Fe5Al3B2 in P4/mbm by DFT-r2SCAN -> 11 component of the elastic stiffness tensor in Voigt notation 188 GPa, 12 component of the elastic stiffness tensor in Voigt notation 164 GPa, 13 component of the elastic stiffness tensor in Voigt notation 106 GPa, 33 component of the elastic stiffness tensor in Voigt notation 247 GPa, 44 component of the elastic stiffness tensor in Voigt notation 132 GPa, 66 component of the elastic stiffness tensor in Voigt notation 36.8 GPa
Zn2Te2O7 in P1 by DFT-r2SCAN -> 44 component of the elastic stiffness tensor in Voigt notation 41.7 GPa, 55 component of the elastic stiffness tensor in Voigt notation 37.6 GPa, 66 component of the elastic stiffness tensor in Voigt notation 34.4 GPa, 14 component of the elastic stiffness tensor in Voigt notation 4.1 GPa, 15 component of the elastic stiffness tensor in Voigt notation -11.9 GPa, 16 component of the elastic stiffness tensor in Voigt notation -8.7 GPa
ScIr6Al5 in Immm by DFT-r2SCAN -> 44 component of the elastic stiffness tensor in Voigt notation 134 GPa, 55 component of the elastic stiffness tensor in Voigt notation 108 GPa, 66 component of the elastic stiffness tensor in Voigt notation 134 GPa
MnScF7 in P2_1 by r²SCAN+U -> 44 component of the elastic stiffness tensor in Voigt notation 46.5 GPa, 55 component of the elastic stiffness tensor in Voigt notation 17.7 GPa, 66 component of the elastic stiffness tensor in Voigt notation 91.5 GPa, 15 component of the elastic stiffness tensor in Voigt notation 8.6 GPa, 25 component of the elastic stiffness tensor in Voigt notation 1.8 GPa, 35 component of the elastic stiffness tensor in Voigt notation 11.6 GPa
Nb12SnSb3 in Pmmm by DFT-r2SCAN -> 11 component of the elastic stiffness tensor in Voigt notation 313 GPa, 12 component of the elastic stiffness tensor in Voigt notation 114 GPa, 13 component of the elastic stiffness tensor in Voigt notation 110 GPa, 22 component of the elastic stiffness tensor in Voigt notation 312 GPa, 23 component of the elastic stiffness tensor in Voigt notation 111 GPa, 33 component of the elastic stiffness tensor in Voigt notation 313 GPa
La2Pd2Ga3 in C2/m by DFT-r2SCAN -> 46 component of the elastic stiffness tensor in Voigt notation -8.4 GPa
FeIr3 in P63/mmc by DFT-r2SCAN -> 11 component of the elastic stiffness tensor in Voigt notation 527 GPa, 12 component of the elastic stiffness tensor in Voigt notation 201 GPa, 13 component of the elastic stiffness tensor in Voigt notation 192 GPa, 33 component of the elastic stiffness tensor in Voigt notation 530 GPa, 44 component of the elastic stiffness tensor in Voigt notation 104 GPa
ZrTi4Mn in C2/m by DFT-r2SCAN -> 44 component of the elastic stiffness tensor in Voigt notation 53.9 GPa, 55 component of the elastic stiffness tensor in Voigt notation 60.2 GPa, 66 component of the elastic stiffness tensor in Voigt notation 67.1 GPa, 15 component of the elastic stiffness tensor in Voigt notation 7.5 GPa, 25 component of the elastic stiffness tensor in Voigt notation -9.2 GPa, 35 component of the elastic stiffness tensor in Voigt notation -3.6 GPa